- bare α-Al2O3(0001), ordered monolayer of the carboxylic acid C12H24O3 (R-COOH → RCOO* + H*, R = 11-hydroxyundecyl, H* on a surface anion), 3.41 molecules per nm², 2 per cell: optB88-vdW on rev-vdW-DF2 geometries (remark: not checked against measurements) energy of reaction per attached molecule starting from the unfunctionalised substrate and the gas (negative if downhill) -3.75 eV
- clean Cu(111) single-crystal surface, ordered monolayer of the sulfonic acid C12H26O3S (R-SO3H → RSO3* + ½ H2, R = dodecyl), surface density 4.55 molecules per nm², 1 in each cell: r2SCAN+rVV10 on rev-vdW-DF2 geometries (remark: not checked against measurements) energy of reaction per attached molecule starting from the unfunctionalised substrate and the gas (negative if downhill) -2.23 eV, substrate work function before coating 4.96 eV
- bare Co(0001), ordered monolayer of the thiol C11H24OS (R-SH → RS* + ½ H2, R = 11-hydroxyundecyl), 3.81 molecules per nm², 1 per cell: BEEF-vdW on rev-vdW-DF2 geometries (remark: not checked against measurements) energy of reaction per attached molecule starting from the unfunctionalised substrate and the gas (negative if downhill) -1.95 eV, substrate work function before coating 5.14 eV
- bare (-111)-oriented monoclinic HfO2 surface, ordered monolayer of the sulfonic acid C18H38O3S (R-SO3H → RSO3* + H*, R = octadecyl, H* on a surface anion), surface density 4.58 molecules per nm², 2 in each cell: rev-vdW-DF2 (remark: not checked against measurements) energy of reaction per attached molecule starting from the unfunctionalised substrate and the gas (negative if downhill) -3.71 eV, area-normalized reaction energy with respect to the uncoated substrate and the vapor (negative values favorable) -17.0 eV/nm²
- clean W(110) single-crystal surface, ordered monolayer of the phosphonic acid C6H6F9O3P (R-PO(OH)2 → RPO3H* + ½ H2, R = 1H,1H,2H,2H-perfluorohexyl), surface density 2.36 molecules per nm², 1 in each cell: r2SCAN+rVV10 on rev-vdW-DF2 geometries (remark: not checked against measurements) energy of reaction per attached molecule starting from the unfunctionalised substrate and the gas (negative if downhill) -3.05 eV, substrate work function before coating 4.99 eV
- clean anatase TiO2(101) surface, ordered monolayer of the amine C4H11N (R-NH2 → RNH2*, R = butyl), surface density 5.17 molecules per nm², 2 in each cell: BEEF-vdW on rev-vdW-DF2 geometries (remark: not checked against measurements) energy of reaction per attached molecule starting from the unfunctionalised substrate and the gas (negative if downhill) -1.02 eV
- bare Ru(0001), ordered monolayer of the thiol C10H5F17S (R-SH → RS* + ½ H2, R = 1H,1H,2H,2H-perfluorodecyl), 2.65 molecules per nm², 1 per cell: optB88-vdW on rev-vdW-DF2 geometries (remark: not checked against measurements) energy of reaction per attached molecule starting from the unfunctionalised substrate and the gas (negative if downhill) -3.19 eV
- adsorbate-free Cu2O(111), ordered monolayer of the thiol C12H23F3S (R-SH → RS* + H*, R = 12,12,12-trifluorododecyl, H* on a surface anion), surface density 3.23 molecules per nm², 1 in each cell: rev-vdW-DF2 (remark: not checked against measurements; a non-stoichiometric surface may be more stable; includes a rearrangement of the surface) energy of reaction per attached molecule starting from the unfunctionalised substrate and the gas (negative if downhill) -2.66 eV, area-normalized reaction energy with respect to the uncoated substrate and the vapor (negative values favorable) -8.6 eV/nm²
- clean Mo(110) single-crystal surface, ordered monolayer of the sulfonic acid C18H38O3S (R-SO3H → RSO3* + ½ H2, R = octadecyl), surface density 4.77 molecules per nm², 1 in each cell: optB88-vdW on rev-vdW-DF2 geometries (remark: not checked against measurements) energy of reaction per attached molecule starting from the unfunctionalised substrate and the gas (negative if downhill) -4.70 eV